Simulation summary

PBEsol (partly with r2SCAN force constants) + T-matrix and Boltzmann transport run on 4H-CSi, F(C), 4H structure, F displaced from the hexagonal carbon site on relaxation, defect charge -1, 1×10²⁰ defects per cm³, excluding scattering by free carriers (remark: the same calculation in r2SCAN missed its lab check on dopants that give free carriers; the defect's scattering is probably a little low; from a small supercell, whose images affect the defect strongly) finished: mean phonon-defect scattering rate (2 THz) = 1.0 ns⁻¹, mean phonon-defect scattering rate (3 THz) = 8.1 ns⁻¹, mean phonon-defect scattering rate (4 THz) = 110 ns⁻¹, mean phonon-defect scattering rate (6 THz) = 180 ns⁻¹, mean phonon-defect scattering rate (8 THz) = 170 ns⁻¹, mean phonon-defect scattering rate (12 THz) = 120 ns⁻¹
r2SCAN + T-matrix and Boltzmann transport run on monoclinic Ga2O3, Ti(Ga), 1×10²⁰ defects per cm³ on octahedral gallium sites, each of charge +1, ignoring scattering by free electrons and holes (remark: this method missed its lab check on dopants that give free carriers; the defect's scattering is probably a little low; the change in the bonds probably reaches beyond the atoms calculated) finished: mean phonon-defect scattering rate (1.5 THz) = 0.32 ns⁻¹, mean phonon-defect scattering rate (2 THz) = 1.3 ns⁻¹, mean phonon-defect scattering rate (3 THz) = 6.5 ns⁻¹, mean phonon-defect scattering rate (4 THz) = 28 ns⁻¹, mean phonon-defect scattering rate (6 THz) = 28 ns⁻¹
PBEsol (partly with r2SCAN force constants) + T-matrix and Boltzmann transport run on MgO in Fm-3m, Nb on Mg's site, neutral, 3 unpaired electrons, 1e20 defects/cm³ (remark: the same calculation in r2SCAN missed its lab check; leaves out scattering by the defect's spin or reorientation) finished: mean phonon-defect scattering rate (2 THz) = 1.1 ns⁻¹, mean phonon-defect scattering rate (3 THz) = 6.4 ns⁻¹, mean phonon-defect scattering rate (4 THz) = 27 ns⁻¹, mean phonon-defect scattering rate (6 THz) = 170 ns⁻¹, mean phonon-defect scattering rate (8 THz) = 67 ns⁻¹, mean phonon-defect scattering rate (12 THz) = 120 ns⁻¹
r2SCAN + T-matrix and Boltzmann transport run on ZnInGaO4 in R3m, Er on Zn's site, ordered model, charge +1, no free-carrier scattering, 1e20 defects/cm³ (remark: this method missed its lab check on dopants that give free carriers; the defect's scattering is probably a little low; the real, disordered material conducts heat much less well) finished: mean phonon-defect scattering rate (0.5 THz) = 0.044 ns⁻¹, mean phonon-defect scattering rate (1 THz) = 0.88 ns⁻¹, mean phonon-defect scattering rate (1.5 THz) = 11 ns⁻¹, mean phonon-defect scattering rate (2 THz) = 87 ns⁻¹, mean phonon-defect scattering rate (3 THz) = 67 ns⁻¹, mean phonon-defect scattering rate (4 THz) = 46 ns⁻¹
HSE06 (partly with r2SCAN force constants) + T-matrix and Boltzmann transport run on α-Al2O3 in R-3c, W on Al's site, charge +3, no free-carrier scattering, 1e20 defects/cm³ (remark: the same calculation in r2SCAN missed its lab check on dopants that give free carriers; the defect's scattering is probably a little low) finished: mean phonon-defect scattering rate (2 THz) = 8.1 ns⁻¹, mean phonon-defect scattering rate (3 THz) = 260 ns⁻¹, mean phonon-defect scattering rate (4 THz) = 400 ns⁻¹, mean phonon-defect scattering rate (6 THz) = 170 ns⁻¹, mean phonon-defect scattering rate (8 THz) = 210 ns⁻¹, mean phonon-defect scattering rate (12 THz) = 210 ns⁻¹
HSE06 (partly with r2SCAN force constants) + T-matrix and Boltzmann transport run on cubic BN, P(B), +2 charge state, 1 × 10²⁰ defects per cm³, excluding phonon scattering by free carriers (remark: the same calculation in r2SCAN missed its lab check on dopants that give free carriers; the defect's scattering is probably a little low) finished: mean phonon-defect scattering rate (3 THz) = 0.068 ns⁻¹, mean phonon-defect scattering rate (4 THz) = 0.23 ns⁻¹, mean phonon-defect scattering rate (6 THz) = 1.5 ns⁻¹, mean phonon-defect scattering rate (8 THz) = 6.4 ns⁻¹, mean phonon-defect scattering rate (12 THz) = 96 ns⁻¹, mean phonon-defect scattering rate (16 THz) = 91 ns⁻¹
HSE06 (partly with r2SCAN force constants) + T-matrix and Boltzmann transport run on wurtzite AlN in P63mc, #186, Pb(Al), -1 charge state, 1 × 10²⁰ defects per cm³, excluding phonon scattering by free carriers (remark: the same calculation in r2SCAN missed its lab check on dopants that give free carriers; the defect's scattering is probably a little low) finished: mean phonon-defect scattering rate (2 THz) = 340 ns⁻¹, mean phonon-defect scattering rate (3 THz) = 350 ns⁻¹, mean phonon-defect scattering rate (4 THz) = 100 ns⁻¹, mean phonon-defect scattering rate (6 THz) = 93 ns⁻¹, mean phonon-defect scattering rate (8 THz) = 130 ns⁻¹, mean phonon-defect scattering rate (12 THz) = 150 ns⁻¹
HSE06 (partly with r2SCAN force constants) + T-matrix and Boltzmann transport run on C in Fd-3m, S on C's site, neutral, 1e20 defects/cm³ (remark: the same calculation in r2SCAN missed its lab check; from a small supercell, whose images affect the defect strongly; the force constants are rough) finished: mean phonon-defect scattering rate (4 THz) = 2.0 ns⁻¹, mean phonon-defect scattering rate (6 THz) = 15 ns⁻¹, mean phonon-defect scattering rate (8 THz) = 110 ns⁻¹, mean phonon-defect scattering rate (12 THz) = 400 ns⁻¹, mean phonon-defect scattering rate (16 THz) = 230 ns⁻¹, mean phonon-defect scattering rate (24 THz) = 130 ns⁻¹
HSE06 (partly with r2SCAN force constants) + T-matrix and Boltzmann transport run on wurtzite GaN in P63mc, interstitial O, neutral, 1e20 defects/cm³ (remark: the same calculation in r2SCAN missed its lab check) finished: mean phonon-defect scattering rate (1 THz) = 0.80 ns⁻¹, mean phonon-defect scattering rate (1.5 THz) = 6.1 ns⁻¹, mean phonon-defect scattering rate (2 THz) = 39 ns⁻¹, mean phonon-defect scattering rate (3 THz) = 100 ns⁻¹, mean phonon-defect scattering rate (4 THz) = 56 ns⁻¹, mean phonon-defect scattering rate (6 THz) = 43 ns⁻¹
HSE06 (partly with r2SCAN force constants) + T-matrix and Boltzmann transport run on zinc-blende GaP in F-43m, O on P's site, charge -1, no free-carrier scattering, 1e20 defects/cm³ (remark: the same calculation in r2SCAN missed its lab check on dopants that give free carriers; the defect's scattering is probably a little low; from a small supercell, whose images affect the defect strongly) finished: mean phonon-defect scattering rate (0.5 THz) = 0.040 ns⁻¹, mean phonon-defect scattering rate (1 THz) = 0.74 ns⁻¹, mean phonon-defect scattering rate (1.5 THz) = 5.6 ns⁻¹, mean phonon-defect scattering rate (2 THz) = 45 ns⁻¹, mean phonon-defect scattering rate (3 THz) = 87 ns⁻¹
HSE06 (partly with r2SCAN force constants) + T-matrix and Boltzmann transport run on diamond cubic Si in Fd-3m, Nb on Si's site, charge +1, Nb relaxed off the site, no free-carrier scattering, 1e20 defects/cm³ (remark: the same calculation in r2SCAN missed its lab check on dopants that give free carriers; from a small supercell, whose images affect the defect strongly) finished: mean phonon-defect scattering rate (1 THz) = 0.34 ns⁻¹, mean phonon-defect scattering rate (1.5 THz) = 2.2 ns⁻¹, mean phonon-defect scattering rate (2 THz) = 10 ns⁻¹, mean phonon-defect scattering rate (3 THz) = 280 ns⁻¹, mean phonon-defect scattering rate (4 THz) = 200 ns⁻¹, mean phonon-defect scattering rate (6 THz) = 150 ns⁻¹
r2SCAN + T-matrix and Boltzmann transport run on cubic AsB in F-43m, #216, Ni(B), charge state -1, 2 unpaired electrons, free-carrier scattering neglected, defect concentration 1 × 10²⁰ cm⁻³ (remark: this method missed its lab check on dopants that give free carriers; leaves out scattering by the defect's spin or reorientation) finished: mean phonon-defect scattering rate (1.5 THz) = 90 ns⁻¹, mean phonon-defect scattering rate (2 THz) = 450 ns⁻¹, mean phonon-defect scattering rate (3 THz) = 49 ns⁻¹, mean phonon-defect scattering rate (4 THz) = 110 ns⁻¹, mean phonon-defect scattering rate (6 THz) = 70 ns⁻¹, mean phonon-defect scattering rate (8 THz) = 62 ns⁻¹